Simulation summary

According to r2SCAN+rVV10, monoclinic VS$_{2}$Cl$_{2}$ in C2/m has a total magnetic moment per atom of 0.00 μ_B/atom.
At the r2SCAN meta-GGA level, orthorhombic Ba$_{2}$InSi in Amm2 shows a shortest Si–Si distance of 2.48 Å, a closest In–Si contact distance of 2.79 Å, a closest Ba–Si contact distance of 3.44 Å and a closest Ba–In contact distance of 3.53 Å.
According to r2SCAN meta-GGA, monoclinic CaIrZnGa in C2/m has an elastic stiffness C11 of 106 GPa, an elastic stiffness C12 of 58.2 GPa, an elastic stiffness C13 of 52.0 GPa, an elastic stiffness C22 of 122 GPa, an elastic stiffness C23 of 63.5 GPa and an elastic stiffness C33 of 92.5 GPa.
At the r2SCAN meta-GGA level, tetragonal Li$_{6}$CuF$_{8}$ in I4/mmm shows an effective mass of electrons of 7.30 m_0.
At the r2SCAN meta-GGA level, rhombohedral Sc$_{2}$PdAl$_{3}$ in R$\bar{3}$m shows a formation energy per atom of -0.74 eV per atom.
At the r2SCAN meta-GGA level, triclinic Bi$_{2}$O$_{3}$ in P1 shows an electron effective mass along an axis tilted 7 degrees from [011] of 0.41 m_0, an electron effective mass along an axis tilted 15 degrees from [01$\bar{1}$] of 0.84 m_0 and an effective electron mass at 9° to the a direction of 2.4 m_0.
At the r2SCAN+rVV10 level, monoclinic CsSrAsS$_{4}$ in P2$_{1}$/m shows an electron DOS mass m$_{de}$ of 0.87 m_0, a conduction band effective density of states N$_{c}$ at 300 K of 2e+19 per cm³, an energy offset of the second conduction band from the first of 0.25 eV, a hole mass of 1.4 m_0, a m*$_{DOS}$,h of 4.4 m_0 and an effective density of states in the valence band at 300 K of 2.3e+20 per cm³.
According to r2SCAN meta-GGA, SrCaZnSi3 in Fmmm (remark: metallic, and in good metals electrons carry most of the heat) has a B/G of 1.37, a compressional wave velocity of 6.04 km s⁻¹, a transverse acoustic velocity of 3.68 km s⁻¹, a Debye sound velocity v$_{D}$ of 4.06 km s⁻¹, a θ$_{D}$ of 432 K and an amorphous limit of the lattice thermal conductivity of 0.95 W/m-K.
At the r2SCAN meta-GGA level, orthorhombic TiRhAs in Pnma shows an abs. cross section per particle volume (small sphere in water, 400–700 nm) of 12 μm²/μm³ and an abs. cross section per particle volume (small sphere in water, 700–1350 nm) of 3.6 μm²/μm³.
At the r2SCAN meta-GGA level, Zr4RhCd in P4/mmm shows a theoretical band gap of 0.00 eV.
At the r2SCAN meta-GGA level, tetragonal La$_{3}$NiAl in P4$_{2}$/mnm shows a V$_{zz}$(Ni) of 9.58 ×10²¹ V/m², an asymmetry parameter of the electric field gradient at Ni of 0.20, a modulus of the nickel nuclear quadrupole coupling e²Qq/h of 37.5 MHz, a Ni NQR frequency ν$_{NQR}$ (highest line) of 18.9 MHz, a V$_{zz}$(Al) of -0.77 ×10²¹ V/m² and an asymmetry parameter of the electric field gradient at Al of 0.12.
According to r2SCAN meta-GGA, rhombohedral Ba$_{3}$Ca$_{2}$Mg$_{7}$ in R$\bar{3}$m has a bare plasma frequency ω$_{pl}$ of 2.59 eV, an rms Fermi velocity ⟨v_F²⟩^(1/2) of 3.03 ×10⁵ m/s, a product of resistivity and mean free path of 24.7 ×10⁻¹⁶ Ω m², a minimum plasma frequency of 2.37 eV, a largest intraband plasma frequency of 2.69 eV and a product of bulk resistivity and mean free path (ρ$_{0λ}$) along the optimal axis of 22.7 ×10⁻¹⁶ Ω m².
According to r2SCAN meta-GGA, monoclinic TiNb$_{3}$Mo in Cm has an abs. cross section per particle volume (small sphere in water, 400–700 nm) of 13 μm²/μm³ and an abs. cross section per particle volume (small sphere in water, 700–1350 nm) of 3.7 μm²/μm³.
According to r2SCAN+rVV10, rhombohedral CaMnIn$_{4}$Se$_{8}$ in R3m has an elastic stiffness C11 of 83.0 GPa, an elastic stiffness C12 of 51.5 GPa, an elastic stiffness C13 of 43.2 GPa, an elastic stiffness C33 of 74.9 GPa, an elastic stiffness C44 of 10.5 GPa and an elastic stiffness C14 of 8.8 GPa.
According to r2SCAN meta-GGA, CdGa2SeS3 in P1 has an energy above the convex hull of 3 meV atom⁻¹, an atomization energy per atom of 3.41 eV per atom and a mass per unit volume of 4.28 g/cm^3.
At the r2SCAN meta-GGA level, ZrAgInAl in Pmmm shows a bulk modulus B$_{0}$ of 105 GPa.